Simulation summary

Calculations on gaseous VO(OMe)3 (name: trimethoxooxovanadium) with ωB97M-V//ωB97X-D3(BJ) (remark: not checked against measurements) yield a vertical ionization energy of 10.00 eV, an adiabatic ionisation energy of 9.51 eV, a VEA of 0.46 eV, an adiabatic electron affinity E_ea of 1.62 eV and a vertical detachment energy (VDE) of the anion of 2.69 eV.
With B2GP-PLYP-D3(BJ)//ωB97X-D3(BJ), we obtain for gaseous TiF2(NH2) (name: amidodifluorotitanium) (remark: not checked against measurements) a vertical ionization energy of 8.23 eV, an adiabatic ionisation energy of 8.05 eV and a VEA of 0.36 eV.
With PBE0-D3(BJ)//ωB97X-D3(BJ), we obtain for gaseous Ga(CF3) (name: (trifluoromethyl)gallium) a vertical ionization energy of 9.03 eV.
With ωB97M-V//ωB97X-D3(BJ), we obtain for gaseous SnMe3(NC4H8) (name: trimethyl(pyrrolidino)tin) (remark: not checked against measurements) a vertical ionization energy of 7.56 eV and an adiabatic ionisation energy of 6.76 eV.
Calculations on gaseous GeMeCl (name: chloro(methyl)germanium) with ωB97M-V//ωB97X-D3(BJ) (remark: not checked against measurements) yield a vertical ionization energy of 9.12 eV, an adiabatic ionisation energy of 8.78 eV, a VEA of 0.77 eV, an adiabatic electron affinity E_ea of 0.97 eV and a vertical detachment energy (VDE) of the anion of 1.11 eV.
With ωB97M-V//ωB97X-D3(BJ), we obtain for gaseous GeH(NH2)2 (name: diamidohydridogermanium) (remark: not checked against measurements) a vertical ionization energy of 7.41 eV, an adiabatic ionisation energy of 6.24 eV, a VEA of 0.56 eV, an adiabatic electron affinity E_ea of 1.44 eV and a vertical detachment energy (VDE) of the anion of 2.33 eV.
With ωB97M-V//ωB97X-D3(BJ), we obtain for gaseous Nb(OH)3 (name: trihydroxoniobium) (remark: not checked against measurements; a ground state's spin is unsure) a vertical ionization energy of 6.44 eV, an adiabatic ionisation energy of 6.37 eV and an adiabatic electron affinity E_ea of 0.28 eV.
With CCSD(T)//ωB97X-D3(BJ), we obtain for gaseous MnCp (name: (cyclopentadienyl)manganese) a vertical ionization energy of 7.03 eV and an adiabatic ionisation energy of 6.81 eV.
Calculations on gaseous Ru(CO)4(OH2) (name: aquatetracarbonylruthenium) with PBE0-D3(BJ)//ωB97X-D3(BJ) (remark: not checked against measurements) yield a vertical ionization energy of 7.94 eV, an adiabatic ionisation energy of 6.93 eV, a VEA of 0.91 eV, an adiabatic electron affinity EA_ad (anion fragments into a weakly bound complex) of 1.94 eV and a VDE (fragmented anion, loosely held together) of 3.20 eV.
With B2GP-PLYP-D3(BJ)//ωB97X-D3(BJ), we obtain for gaseous BMe(NH2)2 (name: diamino(methyl)borane) a vertical ionization energy of 9.21 eV.
Calculations on gaseous LuH3 (name: lutetium trihydride) with r²SCAN-D4//ωB97X-D3(BJ) (remark: not checked against measurements) yield a vertical ionization energy of 9.22 eV, a first adiabatic ionization energy (cation relaxes to a rearranged structure) of 7.62 eV, a VEA of 0.70 eV, an adiabatic electron affinity E_ea of 0.97 eV and a vertical detachment energy (VDE) of the anion of 1.08 eV.
Calculations on gaseous MoOF4 (name: tetrafluorooxomolybdenum) with r²SCAN-D4//ωB97X-D3(BJ) (remark: not checked against measurements) yield a vertical ionization energy of 13.75 eV, an adiabatic ionisation energy of 13.31 eV, a VEA of 2.38 eV, an adiabatic electron affinity E_ea of 3.02 eV and a vertical detachment energy (VDE) of the anion of 3.37 eV.
With CCSD(T)//ωB97X-D3(BJ), we obtain for gaseous GeH2F (name: fluorogermyl radical) (remark: not checked against measurements) a vertical ionization energy of 9.29 eV, an adiabatic ionisation energy of 8.23 eV, a VEA of 1.38 eV, an adiabatic electron affinity E_ea of 2.03 eV and a vertical detachment energy (VDE) of the anion of 2.61 eV.
Calculations on gaseous AlHMe2 (name: hydridodimethylaluminium (DMAH)) with PBE0-D3(BJ)//ωB97X-D3(BJ) yield a vertical ionization energy of 9.83 eV and an adiabatic ionisation energy of 9.07 eV.
Calculations on gaseous SnH2(SiH3) (name: dihydrido(silyl)tin) with CCSD(T)//ωB97X-D3(BJ) (remark: not checked against measurements) yield a vertical ionization energy of 7.92 eV, an adiabatic ionisation energy of 7.20 eV, a VEA of 1.48 eV, an adiabatic electron affinity E_ea of 2.18 eV and a vertical detachment energy (VDE) of the anion of 2.72 eV.
With ωB97M-V//ωB97X-D3(BJ), we obtain for gaseous W(C6H6) (name: (benzene)tungsten) (remark: not checked against measurements; a ground state's spin is unsure) a vertical ionization energy of 5.81 eV, an adiabatic ionisation energy of 5.82 eV, a VEA of 0.77 eV, an adiabatic electron affinity E_ea of 0.81 eV and a vertical detachment energy (VDE) of the anion of 0.78 eV.